{"formula": "bare Ru(0001) as against amorphous HfO2 with 6.7 × 10¹⁴ OH/cm²", "case": "initial uptake of bis(cyclopentadienyl)dimethylhafnium with no inhibitor, at 10 Pa precursor", "xc": "transition-state theory on rev-vdW-DF2//r2SCAN+rVV10 (no better than guessing on published processes)", "remark": "this method missed its lab check on sticking probabilities; first steps on ideal surfaces, not a film's selectivity; one patch of a glass that a learned potential made; this approach missed its lab check on selectivity; uptake on Ru(0001) may be too high", "log10 of the uptake rate ratio of Ru(0001) to HfO2 at 150 °C": 3.8, "log10 of the uptake rate ratio of Ru(0001) to HfO2 at 250 °C": 4.3, "log10 of the uptake rate ratio of Ru(0001) to HfO2 at 350 °C": 4.7}